Calculated properties

| Compound | Symmetry | System | Method | Remark | Result |
|---|---|---|---|---|---|
| Ni₃Si | Pm3̄m, #221 | iridium interstitial migration | optB86b-vdW on r²SCAN geometries | not checked against measurements | barrier to migration parallel to the (100) plane 1.20 eV; activation energy for migration in three dimensions 1.33 eV; dissolution energy of Ir at the rate-limiting saddle point (reference: bulk iridium) 4.85 eV |
| O_i in a-In-Zn-O (In:Zn = 1:5) | - | site mean, EF set to the CBM, μ = ½E(O₂) | hybrid DFT (HSE06) | a learned potential made the glass; not checked against measurements, and a related check on crystals missed | formation energy of the defect in the -2 charge state -0.68 eV |
| gas-phase ion-pair formation e⁻ + AsMe2(OiPr) → AsMe(OiPr)⁺ + CH3⁻ + e⁻ | - | - | CCSD(T)//ωB97X-D3(BJ) | not checked against measurements | thermodynamic energy threshold E_thr at 0 K 9.77 eV |
| (0001) face of alpha-quartz SiO₂ bearing 9.7 fluorine atoms per square nanometer | - | etch step (*O)SiF3 + H2O(g) → *OH + SiF3(OH)(g) (H2O breaking the last Si-O back bond; once the site has reacted with 1 HF), supercell cross-section 1.44 nm² | transition-state theory on RPBE//r²SCAN+rVV10 | r2SCAN+rVV10 missed its lab check on barriers | base-10 logarithm of the reaction rate in s⁻¹ per unoccupied site, starting from the gaseous reactant at 1 Torr and 25 °C -21.3; base-10 logarithm of the reaction rate in s⁻¹ per unoccupied site, starting from the gaseous reactant at 1 Torr and 250 °C -11.6; base-10 logarithm of the reaction rate in s⁻¹ per unoccupied site, starting from the gaseous reactant at 1 Torr and 600 °C -6.2 |
| a-In-Zn-O (cation ratio In:Zn = 1:3) | - | In atom (bonded to 6 O; 3.99 Å from the defect) at an O vacancy holding one H (charge -1; as H on metal; the missing O was bonded to 3 In and 1 Zn; nearest metals In at 1.6 Å, In at 2.0 Å, Zn at 2.3 Å, In at 2.7 Å and In at 3.6 Å) | LAK on r²SCAN geometries | such values missed their lab check, which had only other elements; a learned potential made the glass; it may ionize in a larger cell; metals trap two of the electrons, and in HSE06 such forms are almost never as stable as charge +1 | quadrupole coupling constant C_Q of ¹¹⁵In -197 MHz |
| a-Ga-Zn-O (cation ratio Ga:Zn = 1:5) | - | metal with the most spin at an O vacancy holding one H (charge 0; with one electron trapped on metals) | HSE06 on r²SCAN geometries | not checked against measurements; a learned potential made the glass; this method's Ga and In couplings were 30 to 70% too small in two measured radicals; the isotropic part lacks core polarization; such forms are almost never the stable ones; some sites may ionize in a larger cell; some sites aren't minima in HSE06 | average ⁶⁹Ga A_iso over 13 sites where that is Ga 1972 MHz; minimum Fermi contact coupling A_iso of ⁶⁹Ga over the 13 sites where that is Ga 878 MHz; highest isotropic hyperfine coupling of gallium-69 over 13 sites where that is Ga 3572 MHz; ⁶⁹Ga isotropic hyperfine constant a_iso, 1σ over 13 sites where that metal is Ga 799 MHz |
| CH3CHOH adsorbed on Mo(110) precovered with 1.1 PhMe per nm² | - | 1.75 nm² cell | optB88-vdW//rev-vdW-DF2 | the same calculation in rev-vdW-DF2 missed its lab check on clean surfaces | formation energy referenced to gas-phase CH₄, H₂O and H₂ 1.03 eV |
| hydroxylated monoclinic HfO2(001), with 7.6 bridging OH per nm², then modified (OH replaced by F: 5.7 per nm²) | - | recoil ejection of Hf from the surface, kick along the outward normal to the Hf atom, which has 4 Hf-O and 2 Hf-F bonds to the surface and lies 1.16 Å below the highest atom, 1.06 nm² cell at 0 K, one trajectory after a recoil of 21.52 eV, the departing fragment being the kicked atoms with any ligands that hung on them, less any that have broken away | r²SCAN molecular dynamics | may be off, as the trajectory didn't conserve energy well | upward displacement of the departing fragment at t = 11.8 fs 0.56 Å; upward displacement of the departing fragment at t = 22.3 fs 1.01 Å; upward displacement of the departing fragment at t = 35.8 fs 1.54 Å; upward displacement of the departing fragment at t = 49.3 fs 2.02 Å; upward displacement of the departing fragment at t = 65.8 fs 2.54 Å; upward displacement of the departing fragment at t = 85.3 fs 3.02 Å |
| free-standing ZrO₂ slab (parent phase: monoclinic P21/c, orientation: (101), cation layers: 8) | - | double-sided H₂O adsorption, 3 per side per 42 Å² cell | r²SCAN+rVV10 | not checked against measurements; sensitive to the arrangement of H | magnitude of the vacuum potential step across the slab 0.01 eV; change in ionization potential relative to the bare film (from the bulk VBM, averaged over both surfaces) -0.02 eV |
| elementary step RhCl(CO)₂* → RhCl(CO)* + CO* on RhAl(110) (Al/Rh termination) precovered with 4.0 C₂H₅ per nm² | - | cell cross-section 1.01 nm^2 | harmonic transition-state theory on rev-vdW-DF2 | this method missed its lab check on clean surfaces' barriers; may be too fast, as any rise to the separated fragments isn't counted | log10(k1/s⁻¹), forward step, T = 200 °C 10.1; log10(k1/s⁻¹), forward step, T = 300 °C 10.5; log10(k1/s⁻¹), forward step, T = 400 °C 10.8; log10 γ (reaction probability per gas-phase collision with the surface, no blocking by the layer, 300 °C) 0.0 |
| hydroxylated bixbyite In2O3(111), with 3.4 bridging OH per nm² | - | C atom (in C6H6N; bonded to H and 2 C; one of 5 alike) of the adsorbed product of the step OH* + aniline → NHPh* + H2O, coverage 0.56 per nm² | r²SCAN ΔSCF on r²SCAN+rVV10 geometries | not checked against measurements; the product may have lower forms | core-level C 1s binding-energy shift (relative to C bonded to H and 2 C in gaseous aniline, C-C 1.39 to 1.40 Å) -1.32 eV; initial-state part of the C 1s shift (relative to C bonded to H and 2 C in gaseous aniline, C-C 1.39 to 1.40 Å) 0.15 eV; final-state (screening) part of the C 1s shift (relative to C bonded to H and 2 C in gaseous aniline, C-C 1.39 to 1.40 Å) -1.47 eV |
| a-In-Zn-O (cation ratio In:Zn = 1:2) | - | O atom (bonded to 3 In and 2 Zn; 3.30 Å from the defect) at an O vacancy with one H 2.4 Å away (charge -1; as H on metal; the missing O was bonded to 2 In and 2 Zn; the metals nearest to the vacant site are In at 1.8 Å, Zn at 2.2 Å, In at 2.4 Å, Zn at 2.4 Å and Zn at 3.5 Å) | LAK on r²SCAN geometries | such values missed their lab check; a learned potential made the glass; it may ionize in a larger cell; metals trap two of the electrons, and in HSE06 such forms are almost never as stable as charge +1 | ¹⁷O C_Q 1.29 MHz |
| homogeneous gas reaction in which MoO₂F₂ and SiH₂I₂ swap ligands to yield MoO₂FI and SiH₂FI | - | - | ωB97X-D3(BJ) | - | entropy of reaction at 298 K and 1 bar 12.3 J/(mol K); zero-point energy correction to the reaction enthalpy 1.2 kJ mol⁻¹ |
| bare amorphous InGaZnO4 | - | surface In atom (bonded to 3 O, and to N of the adsorbate; 1.0 Å below the adsorbate-free surface's top heavy atom) beside the adsorbed product of the step Hf(NMe2)3* → Hf(NMe2)2* + NMe2* (earlier: Hf(NMe2)4 dissociates at its bond to NMe2), coverage 0.86 per nm² | HSE06 ΔSCF on r²SCAN+rVV10 geometries | its lab check passed, but had no case like this; one small patch, and a learned potential made the glass; the product may have lower forms | binding energy offset of the indium 3d5/2 photoemission peak from the substrate's own peak -0.10 eV |
| polar o-phase (Pca21) ZrO₂ (100) film with 6 layers of metal ions and vacuum on both sides | - | 1×2 surface cell, polar axis c, bare, 2 Sc on the Zr sublattice and 1 O vacancy per 51 Å² cell, defects in the middle layers | PBEsol on r²SCAN+rVV10 geometries | not checked against measurements; includes a rearrangement of a face | Sc incorporation energy from bixbyite Sc₂O₃ with monoclinic ZrO₂ formed 0.505 eV per Sc; absolute difference in vacuum-level step between the doped and undoped films 0.18 eV |
| Bi_6 cluster on the clean MgO(100) surface | - | most stable structure located, not reacted with the substrate | DFT-PBEsol | the same calculation in r2SCAN+rVV10 missed its lab check | cluster binding energy per atom vs. separated adatoms on the surface (positive = bound) 1.93 eV; single-atom removal energy, referenced to an isolated adatom on the surface 2.47 eV; Eb/n relative to isolated gas-phase atoms (positive = bound) 2.47 eV; energy cost of dividing into two surface-bound clusters with 4 and 2 atoms 1.23 eV; energy cost of dividing into two surface-bound clusters with 3 and 3 atoms 2.09 eV |
| β-N₄Si₃ | - | Al_{Si}-Si_{N} complex, N site with 3 Si ligands, mean bond length 1.73 Å, net spin moment 1 μB when the charge is +3 and 0 μB when it is +2, metastable geometry at charge +2 | hybrid DFT (HSE06) | one charge is never the lowest (negative U); such barriers missed their lab check, and real ones can be far lower | classical h⁺ capture barrier (CCD curve crossing, q_initial = +2) 0.08 eV; Marcus barrier for hole capture in charge state +2 0.08 eV |
| pristine NiSi(010) in the Pnma setting with b as the smallest lattice parameter | - | Br atom (bonded to Si of the surface) of reacted TiBr4 (split into Br3Ti (on Ni and Si) and Br (on Si)), 0.89 nm⁻² coverage | RPBE ΔSCF on r²SCAN+rVV10 geometries | its lab check passed, but had no case like this; the thin slab distorts; the surface is metastable, as it has a lower form; other products may be lower | EB(Br 3d5/2) (EF = 0, calibrated to one experimental line) 68.89 eV |
| the reaction SiHCl3* → SiHCl2* + Cl* on Si-terminated tetragonal MoSi2(112) precovered with 3.6 (Cp) per nm² | - | 1.65 nm² cell | r²SCAN+rVV10//rev-vdW-DF2 | not checked against measurements; the layer rearranges into a higher form than its reference, and a lower one may exist; the search may have missed a lower arrangement of the layer | reaction energy at infinite separation of the adsorbed species 0.08 eV |
| Nb diffusion along the (11-21)[1-100] symmetric tilt grain boundary in hcp Ru | - | - | DFT-PBEsol | the same calculation in r2SCAN missed its lab check | energy penalty for substitutional occupancy by Nb relative to its most stable state there 0.00 eV; energy of the Nb–vacancy complex on Ru sites above the most stable Nb configuration there 1.79 eV |
| a-In-Ga-O (cation ratio In:Ga = 1:2) | - | Ga atom (bonded to 4 O; 3.72 Å from the defect) at an O vacancy (charge +2; the missing O was bonded to 1 In and 2 Ga; nearest metals Ga at 2.0 Å, Ga at 2.3 Å, In at 2.5 Å, Ga at 2.9 Å and Ga at 3.1 Å) | DFT (r2SCAN) | not checked against measurements; a learned potential made the glass; without the cell's charged background, about 0.2 eV higher per unit of positive charge; with the core hole its sign may differ | Ga 1s XPS binding energy shift (initial-state approximation) referenced to the mean of all Ga sites in the defect-free film 0.15 eV; change in the atom's initial-state Ga 1s binding energy on introducing the defect 0.19 eV |
| rutile F₂Mg | P4₂/mnm, #136 | point defect Bi_{Mg}, μi = μi(pure element) for every species | rev-vdW-DF2 with HSE06 band edges | not checked against measurements | formation energy (EF = Eg/2) 5.79 eV; preferred defect charge q with the electron chemical potential at mid-gap 1 e |
| an intermediate of the gas-phase ligand exchange Ti(CH3)CpCl2 + Al(CH3)3 → Ti(CH3)2CpCl + Al(CH3)2Cl | - | singlet, with both the old and the new bonds | ωB97X-D3(BJ) | - | Ti–Cl distance (bond broken in the reaction) 2.49 Å; Mayer bond order of the Ti–Cl bond broken in the reaction 0.63; Al–C distance (bond broken in the reaction) 2.05 Å; Mayer bond order of the Al–C bond broken in the reaction 0.64; titanium–carbon distance for the bond that the reaction forms 2.44 Å; Mayer bond order of the new Ti–C bond made by the reaction 0.57 |
| HF₂⁻ attack on a Si(OSiH₃)(OH)₂-OSiH₃ cluster representing SiO₂ with Si–O bond rupture in aqueous medium | - | 6 additional explicit H₂O, etchant at 1 mol L⁻¹, associative reaction path | r²SCAN-D4/SMD//B3LYP-D4 | this method missed its lab check; in ωB97M-V/SMD it lies below a neighboring minimum, so is no barrier from that side | ΔG(separated reactants → TS2) at 25 °C (H transfer) 32.9 kJ mol⁻¹ |
| the aqueous oxidation of the Si-Si bond of SiH(OH)-Si on an edge of a ten-atom cage cut from silicon and capped with H, as on a (100) face (a cluster model of silicon) by H2O2 with F⁻ | - | 3 further explicit waters, etchant at 1 mol/L, its parts already together, multistep oxidation | LC-ωPBE-D3(BJ)/SMD//B3LYP-D4 | this method missed its lab check | G(reactant complex) − G(separated reactants) at 25 °C 6.9 kJ mol⁻¹; Gibbs free energy of the first transition state (Si-O bond formation and 2 H transfers) relative to the separated reactants at 25 °C 63.1 kJ mol⁻¹; Gibbs free energy of the intermediate (adduct) relative to the separated reactants at 25 °C 58.4 kJ mol⁻¹; G(TS2) − G(separated reactants) at 25 °C (TS2: Si–O formation, Si–Si and O–O cleavage, 2 H transfers) 79.2 kJ mol⁻¹; relative Gibbs energy of the post-reaction complex (25 °C, separated reactants as zero) -478.5 kJ mol⁻¹ |
| Pt | Fm3̄m, #225 | under uniaxial tension along [100], all other stress components relaxed | DFT (r2SCAN) | a lower, probably false magnetic state was set aside; past the first instability in r2SCAN | strain perpendicular to both the pulling direction and [010] at 22.5% axial extension -5.7 %; strain perpendicular to both the pulling direction and [010] at 25% axial extension -6.0 %; strain perpendicular to both the pulling direction and [010] at 27.5% axial extension -6.4 %; strain perpendicular to both the pulling direction and [010] at 30% axial extension -6.7 %; strain perpendicular to both the pulling direction and [010] at 32.5% axial extension -6.9 %; strain perpendicular to both the pulling direction and [010] at 35% axial extension -7.2 % |
| a-In-Ga-O (cation ratio In:Ga = 2:1) | - | O atom (neighbours Ga at 1.88 Å (which has 5 O), In at 2.11 Å (6 O), In at 2.11 Å (6 O); 3.14 Å from the defect) at interstitial H (charge -1; as H on metal; nearest metals In at 1.8 Å, Ga at 2.5 Å, Ga at 2.8 Å, Ga at 2.9 Å and Ga at 3.0 Å) | DFT (r2SCAN) | such values missed their lab check; a learned potential made the glass; usually not the lowest form at this charge; includes a lasting rearrangement of the glass | ¹⁷O C_Q 5.47 MHz; electric field gradient asymmetry parameter 0.19 |
| RuSi | Pm3̄m, #221 | Mn in solid solution, Δμi ≤ 0 and vacancy E_f ≥ 0 as the only bounds on the rich limits, no limits from other compounds | DFT (r2SCAN) | this method missed its lab check; may not be converged with the cell's size; this route is in doubt | Q (V_Si mechanism, equilibrium, Ru-rich, from the most stable site) 3.32 eV; Si-rich equilibrium activation enthalpy of diffusion via V_Si, with its most stable site as the zero of energy 4.11 eV |
| corundum (Al₂O₃) | - | Zr_{Al}-Hᵢ complex, charge -1, spin 1/2, about C1 symmetry, nucleus: Al with 6 O at 1.82 to 1.98 Å, 3.63 Å from the atom with the most spin | hybrid DFT (HSE06) | - | ²⁷Al nuclear quadrupole coupling constant (NQCC) -3.60 MHz; asymmetry parameter η 0.72; integrated spin magnetization in the atom's Voronoi volume 0.003 electrons; atomic s spin population ρs (PAW sphere) 0.002 electrons; l = 1 component of the spin population in the atom's PAW sphere 0.001 electrons |
| gas-phase ion-pair formation e⁻ + AlMe2(NC4H8) → AlMe(NC4H8)⁺ + CH3⁻ + e⁻ | - | ligand: pyrrolidino | PBE0-D3(BJ)//ωB97X-D3(BJ) | not checked against measurements | thermodynamic energy threshold E_thr at 0 K 9.69 eV |
| Mo(110)/a-Al₂O₃/Mo(110) | - | Al atom (bonded to 3 O at 1.82 to 1.86 Å and 3 Mo at 2.78 to 3.00 Å; 2.3 Å into the amorphous Al2O3 from the electrode's outer plane) in a stack | LAK ΔSCF on r²SCAN geometries | atoms' shifts narrowly missed their lab check; one small model of the interface; the stack has a lower, rebuilt form; the shift's zero is unsure by a few tenths of an eV; the frozen core made Al's shifts 12% off in test molecules | core-level shift (CLS) of Al 2p from its mean binding energy in amorphous Al₂O₃ between 3 and 5.5 Å from the metal -1.27 eV |
| Ge(100)-(2×1) with every dimer capped by one OH and one H, the OH groups aligned on one side of the row | - | O atom (in O2; bonded to O, and to Ge of the surface; one of 2 alike) of reacted O3 (split into O (on Ge) and O2 (on Ge)), 0.78 nm⁻² coverage | HSE06 ΔSCF on r²SCAN+rVV10 geometries | other products may be lower; less sure, as electrons probably drifted into a level that the hole pulls down | BE(O 1s) relative to E_vac of the surface prior to adsorption (single-line experimental calibration) 536.28 eV |